DFT results

| Formula | Case | Theory | Remark | C_Q(⁷¹Ga) [MHz] | EFG asymmetry parameter η |
|---|---|---|---|---|---|
| amorphous InGaZnO₄ with a low mass density of 4.75 g cm⁻³ | Ga atom (bonded to 4 O at 1.83 to 1.88 Å) (the higher in coupling of 2 such), defect-free, quenched sample 3 | r2SCAN | such values missed their lab check; a learned potential made the glass; the sign means little, as η is near 1 | 16.8 | 0.97 |